Calculated properties

r2SCAN gives EuMgZnN₂ (space group No. 156) a nearest-neighbour bond length d(Mg–N) of 2.12 Å, a nearest-neighbour bond length d(Zn–N) of 2.12 Å and a nearest-neighbour bond length d(Eu–N) of 2.63 Å.
r2SCAN predicts that LaPd₃Ge₂ (space group No. 12) has a nearest-neighbour bond length d(Pd–Ge) of 2.44 Å, a nearest-neighbour bond length d(La–Ge) of 3.16 Å and a nearest-neighbour bond length d(La–Pd) of 3.19 Å.